First-principles data

HSE06 hybrid DFT run on PdMoO4 [P42/m] finished: E_form = -1.43 eV atom⁻¹
r²SCAN+rVV10 run on CoLaC2 [Amm2] finished: E_form = -0.30 eV atom⁻¹
HSE06 hybrid DFT run on BeKSb [P4/nmm] finished: E_form = -0.23 eV atom⁻¹
r2SCAN meta-GGA run on AlPS4 (aluminum thiophosphate) [P-42c] finished: E_form = -0.67 eV atom⁻¹
r²SCAN+rVV10 run on SrSbSeF [P4/nmm] finished: E_form = -2.25 eV atom⁻¹
r²SCAN+D4 run on Cu3I2Cl [Imm2] finished: E_form = -0.28 eV atom⁻¹
DFT (PBE) run on Li3F2 [P-3m1] finished: E_form = -2.29 eV atom⁻¹
DFT (PBE) run on Fe4YLaB4 [P4/mmm] finished: E_form = -0.41 eV atom⁻¹
r²SCAN+rVV10 run on Sn3O4 (tritin tetroxide) [C2/m] finished: E_form = -1.59 eV atom⁻¹
r²SCAN+rVV10 run on VO4Cl [Cc] finished: E_form = -1.34 eV atom⁻¹
r2SCAN meta-GGA run on HgCs2O2 [I4/mmm] finished: E_form = -1.16 eV atom⁻¹
r2SCAN meta-GGA run on Pd2AgH2 [P-3m1] finished: E_form = -0.08 eV atom⁻¹
r2SCAN meta-GGA run on LiMg2Ir [Fm-3m] finished: E_form = -0.35 eV atom⁻¹
r2SCAN meta-GGA run on Th2GeTe [R-3m] finished: E_form = -1.18 eV atom⁻¹
r²SCAN+rVV10 run on TlBr (thallium(I) bromide) [P63/mmc] finished: E_form = -0.92 eV atom⁻¹; vs experiment: TlBr (Pm-3m): formation enthalpy -41.4 kcal/mol (single crystal, 298 K)
r2SCAN meta-GGA run on IrGdH6 [F-43m] finished: E_form = -0.56 eV atom⁻¹
r2SCAN meta-GGA run on Ga2BeThSi [I4mm] finished: E_form = -0.33 eV atom⁻¹
DFT (PBEsol) run on PbThTe [P4/nmm] finished: E_form = -0.85 eV atom⁻¹
r2SCAN meta-GGA run on PbBrCl (lead chlorobromide) [Pmn21] finished: E_form = -1.20 eV atom⁻¹
r2SCAN meta-GGA run on Sc3Be8P8 [P-3m1] finished: E_form = -0.77 eV atom⁻¹
r²SCAN+rVV10 run on Bi2Rb2Cl5F3 [Amm2] finished: E_form = -2.08 eV atom⁻¹
r2SCAN meta-GGA run on LiInW2O8 [C2/c] finished: E_form = -2.29 eV atom⁻¹
DFT (PBE) run on ThIrB [P21/c] finished: E_form = -0.65 eV atom⁻¹
r2SCAN meta-GGA run on Mo2LaTlO8 [P4/nnc] finished: E_form = -2.45 eV atom⁻¹
r²SCAN+rVV10 run on Si3As2PCl3 [P31m] finished: E_form = -0.67 eV atom⁻¹
r2SCAN meta-GGA run on LaTh2 [R-3m] finished: E_form = 0.01 eV atom⁻¹
r2SCAN meta-GGA run on SnNiCa [Pnma] finished: E_form = -0.50 eV atom⁻¹
r2SCAN meta-GGA run on BiRh3Ca2 [R-3m] finished: E_form = -0.50 eV atom⁻¹
r²SCAN+D4 run on I-gold monobromide finished: E_form = -0.11 eV atom⁻¹; vs experiment: AuBr (phase not stated): formation enthalpy -14 kJ/mol (298 K)
r2SCAN meta-GGA run on Mo5GeB2 [I4/mcm] finished: E_form = -0.31 eV atom⁻¹
r²SCAN+rVV10 run on BaCaNCl [P21/m], no spin finished: E_form = -1.73 eV atom⁻¹
r2SCAN meta-GGA run on Mg2Cu2GeSi [P4/nmm] finished: E_form = -0.18 eV atom⁻¹